Cr2PbSeO8 [Cmmm], temperature: 300, mass of: Se, mass: 127.6 | Boltzmann equation in r2SCAN+U, with Se's mass set to 127.6 | r2SCAN+U BTE mode-averaged phonon linewidth normalized by frequency at 300 K with mass substitution on one element: 1.20 % | fraction of κL due to wave-like tunneling at 300 K from the r2SCAN+U Boltzmann transport equation with one element's atomic mass altered: 2.00 % | ratio of four-phonon to total scattering for heat-transporting modes at T = 300 K in an r2SCAN+U BTE calculation with the mass of one atomic species altered: 8.0 % | phonon MFP at 50% κL accumulation at 300 K from the r2SCAN+U BTE with the atomic mass of one element modified: 42.7 nm
Ba2NiWO6 [Fm-3m], temperature: 300, grain: 20, mass of: Ba, mass: 40.0 | Boltzmann equation in r2SCAN+U, with Ba's mass set to 40 | r2SCAN+U BTE mode-averaged phonon linewidth normalized by frequency at 300 K with mass substitution on one element: 1.20 % | fraction of κL due to wave-like tunneling at 300 K from the r2SCAN+U Boltzmann transport equation with one element's atomic mass altered: 5.01 % | ratio of four-phonon to total scattering for heat-transporting modes at T = 300 K in an r2SCAN+U BTE calculation with the mass of one atomic species altered: 8.0 % | phonon MFP at 50% κL accumulation at 300 K from the r2SCAN+U BTE with the atomic mass of one element modified: 23.0 nm